First-principles data

We ran r²SCAN+rVV10 on the (0001) surface of KLa2AsSe2 (P-3m1) and found that its E_vac − E_VBM is 2.08 eV. When a (100)-oriented surface of Li4MgGa2SnO8 (P43) is calculated with r2SCAN, the E_vac − E_VBM is 6.20 eV. We ran r²SCAN+rVV10 on a (110)-oriented surface of K2PtTe2 (Immm) and found that its E_vac − E_VBM is 3.61 eV. When a (010)-oriented surface of Li2V4O11 (C2/m) is calculated with r²SCAN+U+rVV10, the E_vac − E_VBM is 8.85 eV.